ScGaAl2O6 (scandium gallium aluminum oxide) [R3] was studied in GW (G0W0 from PBE), where its calculated minimum vertical band gap equals 6.779 eV.